Computed values

Crystal & System & Functional & Remark & Magnitude of the vacuum-level step across the film [eV] \\
\hline
a free-standing (010) film of 6 cation layers cut from antipolar orthorhombic (Pbca) ZrO2 & indexed on a 10.1 × 5.3 × 5.1 Å cell, with 2 HF taken up on each face per 51 Å² cell & r2SCAN+rVV10 & not checked against measurements; sensitive to the arrangement of H & 0.01 \\
freestanding (100)-oriented antipolar Pbca HfO₂ thin film with a thickness of 6 cation layers & indexed with a = 10.0 Å, b = 5.2 Å, c = 5.0 Å, clean slab biaxially strained by -3% & PBEsol on r2SCAN+rVV10 geometries & not checked against measurements; it may have no barrier to the lower form; only metastable & 0.04 \\